First-principles data

MS-B86bl gives cubic CoPtAs (F-43m, #216) (lattice parameters set to CoNiAs values) an electronic density of states near the Fermi level (within about 0.2 eV) of 0.470 states/eV per atom, a Fermi velocity averaged over the Fermi surface of 4.352 10⁵ m/s, a spin polarisation near the Fermi level of 60.39 % and a maximum atom-resolved spin moment of 0.387 μ_B. PBEsol predicts that tetragonal LaAg6Si2 (P4/mmm, #123) has an electronic density of states near the Fermi level (within about 0.2 eV) of 0.405 states/eV per atom, a C11 of 156.6 GPa, a C12 of 71.05 GPa, a C13 of 98.83 GPa and a C44 of 54.02 GPa. LDA gives Pt2Ni3Al5 (C2/m) an electronic density of states near the Fermi level (within about 0.2 eV) of 0.381 states/eV per atom. TM predicts that tetragonal Nb4Re (I4/m, #87) has an electronic density of states near the Fermi level (within about 0.2 eV) of 0.850 states/eV per atom. revTPSS gives SrHg5Bi4 (P-3m1) an electronic density of states near the Fermi level (within about 0.2 eV) of 0.386 states/eV per atom. LDA gives tetragonal Fe4TiSi3 (P4/mmm, #123) (biaxially strained by +2% in the (001) plane, cell otherwise fixed) an electronic density of states near the Fermi level (within about 0.2 eV) of 0.301 states/eV per atom. HSE06 gives tetragonal WAl8 (I4/mmm, #139) (biaxially strained by +2% in the (001) plane, cell otherwise fixed) an electronic density of states near the Fermi level (within about 0.2 eV) of 0.423 states/eV per atom, a strain energy of 9.058 meV atom⁻¹ and a mean in-plane normal stress in the tension-positive convention of 4.400 GPa. SOGGA predicts that tetragonal Ni8Zn (I4/mmm, #139) (+2% strain along the [110] axis, no transverse cell relaxation) has an electronic density of states near the Fermi level (within about 0.2 eV) of 1.606 states/eV per atom, a spin polarisation near the Fermi level of -70.63 % and a maximum atom-resolved spin moment of 0.506 μ_B. PBEsol predicts that cubic WNiCoCu (F-43m, #216) (lattice parameters set to WRhCoCu values) (remark: doubtful) has an electronic density of states near the Fermi level (within about 0.2 eV) of 0.925 states/eV per atom and a maximum atom-resolved spin moment of 0.897 μ_B. r²SCAN+D3(BJ) predicts that orthorhombic Ca2Pd2Zn (Immm, #71) ([010], [100] shear strain component = +5.4%) has an electronic density of states near the Fermi level (within about 0.2 eV) of 0.392 states/eV per atom, a strain energy of 7.231 meV atom⁻¹ and a shear stress component of 2.148 GPa. HSE06 gives rhombohedral LiNi4Sb2 (R-3m, #166) an electronic density of states near the Fermi level (within about 0.2 eV) of 0.437 states/eV per atom. r²SCAN gives orthorhombic Ta4IrAg3 (Pmmm, #47) an electronic density of states near the Fermi level (within about 0.2 eV) of 0.691 states/eV per atom. AM05 predicts that orthorhombic Hf4CO (Cmmm, #65) has an electronic density of states near the Fermi level (within about 0.2 eV) of 0.450 states/eV per atom. WC predicts that orthorhombic VFeCoNi (Pmmm, #47) (lattice parameters set to VFeCoAg values) (remark: doubtful) has an electronic density of states near the Fermi level (within about 0.2 eV) of 0.636 states/eV per atom, a Fermi velocity averaged over the Fermi surface of 2.670 10⁵ m/s, a spin polarisation near the Fermi level of -83.32 % and a maximum atom-resolved spin moment of 2.092 μ_B. PBEsol gives cubic Ca8Ir (Fm-3m, #225) (remark: doubtful) an electronic density of states near the Fermi level (within about 0.2 eV) of 0.708 states/eV per atom. LDA gives rhombohedral TiGaBr6 (R-3, #148) an electronic density of states near the Fermi level (within about 0.2 eV) of 0.309 states/eV per atom, an isotropic shear modulus μ (Hill approximation) of 23.77 GPa, an E_VRH of 58.58 GPa, a C11 of 62.51 GPa, a C12 of 16.86 GPa and a C13 of 24.46 GPa. PBEsol predicts that orthorhombic AgCu4CoSn2 (Pmm2, #25) (-1% (010) biaxial strain) (remark: doubtful) has an electronic density of states near the Fermi level (within about 0.2 eV) of 0.560 states/eV per atom, a spin polarisation near the Fermi level of -19.94 %, a maximum atom-resolved spin moment of 0.506 μ_B and a strain energy of 1.829 meV atom⁻¹. LDA predicts that trigonal Co5Al3 (P3m1, #156) has an electronic density of states near the Fermi level (within about 0.2 eV) of 0.884 states/eV per atom, a spin polarisation near the Fermi level of -41.21 % and a maximum atom-resolved spin moment of 1.624 μ_B. r²SCAN+rVV10 predicts that trigonal Ti3SSe2Te3 (P3m1, #156) has an electronic density of states near the Fermi level (within about 0.2 eV) of 0.364 states/eV per atom. LDA gives rhombohedral Ba2RuAu (R3m, #160) an electronic density of states near the Fermi level (within about 0.2 eV) of 0.696 states/eV per atom. PBEsol predicts that tetragonal Na3WO4 (I-42m, #121) has an electronic density of states near the Fermi level (within about 0.2 eV) of 0.421 states/eV per atom. PBEsol gives bcc elemental iron (+3% (110) biaxial strain) an electronic density of states near the Fermi level (within about 0.2 eV) of 0.936 states/eV per atom, a Fermi velocity averaged over the Fermi surface of 4.037 10⁵ m/s, a spin polarisation near the Fermi level of 42.58 %, a maximum atom-resolved spin moment of 2.167 μ_B, a magnetocrystalline anisotropy K per atom (K > 0 for an easy axis) of -0.028 meV atom⁻¹ and a uniaxial magnetocrystalline anisotropy constant Ku (positive for easy axis) of -0.398 MJ/m³. As measured, unstrained Fe (bcc, Im-3m) has an ordered moment of 2.22 μB (for Fe, polarised neutron diffraction) and a magnetic anisotropy constant of 0.048 MJ/m³ (300 K). PBEsol gives tetragonal Cd8Pb (I4/mmm, #139) (remark: doubtful) an electronic density of states near the Fermi level (within about 0.2 eV) of 0.299 states/eV per atom. PBEsol gives orthorhombic DyRuNi (Imma, #74) (-3.6% (100) biaxial strain) (remark: doubtful: the cells may be in different spin or electronic states, so their differences needn't come from the stated change) an electronic density of states near the Fermi level (within about 0.2 eV) of 2.718 states/eV per atom, a spin polarisation near the Fermi level of -71.16 %, a maximum atom-resolved spin moment of 4.722 μ_B and a strain energy of 27.74 meV atom⁻¹. PBEsol gives TaNb7 (Immm) an electronic density of states near the Fermi level (within about 0.2 eV) of 1.476 states/eV per atom. LAK predicts that cubic MgCo2 (Fd-3m, #227) has an electronic density of states near the Fermi level (within about 0.2 eV) of 0.638 states/eV per atom, a spin polarisation near the Fermi level of -48.47 % and a maximum atom-resolved spin moment of 1.902 μ_B. r²SCAN predicts that CoPd2Zn (P4mm) (-0.75% biaxial strain in the (001) plane) has an electronic density of states near the Fermi level (within about 0.2 eV) of 0.491 states/eV per atom, a Fermi velocity averaged over the Fermi surface of 4.676 10⁵ m/s, a spin polarisation near the Fermi level of -24.27 %, a maximum atom-resolved spin moment of 1.948 μ_B, a mL (most magnetic element) of 0.093 μ_B and a strain energy of 0.905 meV atom⁻¹. LDA gives monoclinic IrZrTe4 (P2/m, #10) an electronic density of states near the Fermi level (within about 0.2 eV) of 0.465 states/eV per atom. PBEsol predicts that tetragonal VHg5Ag2 (I4/mmm, #139) has an electronic density of states near the Fermi level (within about 0.2 eV) of 0.491 states/eV per atom, a spin polarisation near the Fermi level of 14.54 %, an isotropic shear modulus μ (Hill approximation) of 20.15 GPa, an E_VRH of 56.22 GPa, a C11 of 105.6 GPa and a C12 of 79.93 GPa. PBEsol gives HfScIr2 (Fm-3m) an electronic density of states near the Fermi level (within about 0.2 eV) of 0.776 states/eV per atom and a Fermi velocity averaged over the Fermi surface of 4.920 10⁵ m/s. PBEsol gives hexagonal Hf6CoS2 (P-62m, #189) an electronic density of states near the Fermi level (within about 0.2 eV) of 0.540 states/eV per atom, an isotropic shear modulus μ (Hill approximation) of 77.49 GPa, an E_VRH of 198.3 GPa, a C11 of 237.7 GPa, a C12 of 91.82 GPa and a C13 of 114.2 GPa. PBEsol predicts that TaCo2Al5 (I4/mmm) (at 6 GPa) has an electronic density of states near the Fermi level (within about 0.2 eV) of 0.186 states/eV per atom, an isotropic shear modulus μ (Hill approximation) of 121.6 GPa, an E_VRH of 298.1 GPa, a C11 of 334.0 GPa, a C12 of 102.1 GPa and a C13 of 118.3 GPa.